Computed values

With PBEsol + Landauer transport, we obtain for the fcc Ir(111) / ~5 Å melt-quenched TiN / fcc Ir(111) junction (selected as lowest-energy of 3 small samples, stacking from the bottom, close-packed rows parallel, aligned leads) (remark: the same calculation in r2SCAN missed its lab check on sharp joins of pure metals; a learned potential made the glass; the film has reacted with the leads) a specific resistance of 3.01 fΩ m², a mean electron reflection probability of 85.3 % and a Landauer conductance per area of 0.2834 ×10¹⁵ S/m². With r2SCAN + Landauer transport, we obtain for the C54 TiSi2(001) / 6.8 O atoms per nm² / C54 TiSi2(001) junction (listed from the bottom up, close-packed rows parallel, with a the shortest axis and c the longest) (remark: this method missed its lab check on sharp joins of pure metals; an idealized interface; a lower structure may exist) a specific resistance of 3.69 fΩ m², a mean electron reflection probability of 66.5 % and a Landauer conductance per area of 0.1804 ×10¹⁵ S/m². With PBEsol + spin-orbit coupling + Landauer transport, we obtain for the Σ73 (11 -3 4)[11-2] symmetric tilt grain boundary in bcc W (remark: the same calculation in r2SCAN missed its lab check) a specific resistance of 1.79 fΩ m², a mean electron reflection probability of 58.9 % and a Landauer conductance per area of 0.3288 ×10¹⁵ S/m². Calculations on the (41-52) twin boundary in WC-type WC with PBEsol + Landauer transport (remark: the same calculation in r2SCAN missed its lab check on pure metals' clean boundaries) yield a specific resistance of 7.14 fΩ m², a mean electron reflection probability of 68.6 % and a Landauer conductance per area of 0.09607 ×10¹⁵ S/m².